First-principles data

Crystal & Symmetry & Case & Theory & Remark & Result \\
\hline
HfZr2S2Te4 & Cm & -2.4% biaxial strain in the (001) plane & r²SCAN+D3(BJ) & - & longest center-to-vertex distance in the Zr coordination polyhedron 2.897 Å; strain along the (001) plane normal 1.365 % \\
intermetallic Hf2ZrCo & Cmc21 & -0.8% [100] uniaxial strain & DFT-r2SCAN & - & longest center-to-vertex distance in the Zr coordination polyhedron 2.556 Å; strain averaged over the two transverse directions 0.260 % \\
ordered BaHf0.5Zr0.5F6 & C222 & under biaxial strain of +1% in the (100) plane & DFT-HSE06 & - & longest center-to-vertex distance in the Zr coordination polyhedron 2.230 Å; strain along the (100) plane normal -0.434 % \\
intermetallic Zr10CrW & P-1 & under biaxial strain of -1.6% in the (001) plane & DFT-r2SCAN & doubtful: the result may have an error that comes from the set-up or the analysis & longest center-to-vertex distance in the Zr coordination polyhedron 3.757 Å \\
intermetallic Sc2Zr3Co2 & C2/m & under 6 GPa & DFT-r2SCAN & - & longest center-to-vertex distance in the Zr coordination polyhedron 2.721 Å; relative change in volume ΔV/V0 -5.512 % \\
NaLiMgZrSe4 & P2/m & -1.5% uniaxial strain along [100] & DFT-HSE06 & - & longest center-to-vertex distance in the Zr coordination polyhedron 2.725 Å; strain averaged over the two transverse directions 0.349 % \\